DFT results

* ordered Mg0.4Zn0.6Se [I-4m2], (100) face, 4.1 Å thick film: HISS theoretical minimum vertical band gap 3.971 eV
* PtS4F [P-1], substitutional Br on the F site (BrF), substituted fraction x = 1/4: PBEsol theoretical largest spacing between adjacent energy levels near the Fermi level 1.473 eV, theoretical energy gap between occupied and unoccupied states 1.473 eV
* intermetallic Y2IrNi3Ga4 [P-4m2], neutral Ga antisite on the Y site (GaY), supercell size: 30 atoms, reference: pure elements: MACE-MPA-0 (machine-learned potential) energy of formation 2.90 eV
* CsTl3K4S4 [Pm]: PBEsol hole effective mass mh* harmonically averaged over directions 1.565 m_e, 50th-percentile optical transition energy 4.139 eV
* In4GaAl2N7 [Cm], Hg substituting for In (site 1 of 4), 1 in 8: MACE-MPA-0 (machine-learned potential) substitution energy E_sub 2.98 eV
* CuScOS [P4/nmm], (101) face, 16.5 Å thick film: HISS electron affinity (EA) 2.72 eV
* As2Te2S [C2/m]: r²SCAN+D3(BJ) (remark: doubtful: the gap is so narrow that the bands may be inverted) electron effective mass m* 0.21 m_e
* SrPdZnSn2 [P4/nmm], (100) surface, 9.1 Å film: OFR2 work function φ 3.85 eV